corundum (Al$_{2}$O$_{3}$), nitrogen on the oxygen site ($\mathrm{N_{O}}$), total spin moment of 1 μB in the +4 charge state and 0 μB in the +3 charge state by DD-r2SCAN + one-dimensional multiphonon theory with HSE06 coupling (remark: it has rearranged away from the named sites; the same atoms are lower as another defect; an unsure charge correction; the repulsion is overstated; such values missed their lab check badly, and real capture can be far faster) → direct multiphonon hole capture cross-section at 300 K, charge state +3 2.3e-23 cm²
4H-SiC (P6$_{3}$mc), arsenic on the silicon site adjacent to scandium on the silicon site ($\mathrm{As_{Si}}$–$\mathrm{Sc_{Si}}$), hk configuration on Si sites, total magnetic moment 1 μ_B for q = +1 and 0 μ_B for q = 0 by r2SCAN + one-dimensional multiphonon theory with HSE06 coupling (remark: one charge would lose its carrier to a band; such values missed their lab check badly, and real capture can be far faster) → direct multiphonon hole capture cross-section at 300 K, charge state 0 5e-16 cm²
baddeleyite-type HfO$_{2}$, titanium on the hafnium site adjacent to interstitial nitrogen ($\mathrm{Ti_{Hf}}$–$\mathrm{N_{i}}$), net spin moment: 0 μB for charge -1, 1 μB for charge -2, metastable defect configuration for charge -1 by DD-r2SCAN + one-dimensional multiphonon theory with HSE06 coupling (remark: one charge is never the lowest (negative U); depends on where the coupling is taken; such values missed their lab check badly, and real capture can be far faster) → direct nonradiative multiphonon electron capture cross section at T = 300 K, initial charge state -1 1.5e-19 cm²
gallium nitride (GaN), fluorine on the nitrogen site adjacent to scandium on the gallium site ($\mathrm{F_{N}}$–$\mathrm{Sc_{Ga}}$), total spin moment of 0 μB in the +2 charge state and 1 μB in the +1 charge state by HSE06 + one-dimensional multiphonon theory (remark: one charge is never the lowest (negative U); one vibration describes it poorly; from an extrapolated curve; such values missed their lab check badly, and real capture can be far faster) → direct nonradiative multiphonon electron capture cross section at T = 300 K, initial charge state +2 1.1e-14 cm², direct nonradiative multiphonon electron capture cross section at T = 150 K, initial charge state +2 5.4e-16 cm², direct nonradiative multiphonon electron capture cross section at T = 450 K, initial charge state +2 3.7e-14 cm², C$_{n}$ (300 K, direct multiphonon capture, defect charge q = +2 before capture) 3e-07 cm³/s, activation energy of the electron capture cross-section near 300 K, charge state +2 0.09 eV